Computed values

RbK2InSb2 [Ibam], no spin; r2SCAN+rVV10; calculated smallest direct gap: 1.02 eV
MnB4 [Immm], (121) surface; r2SCAN; surface formation energy: 2.84 J/m^2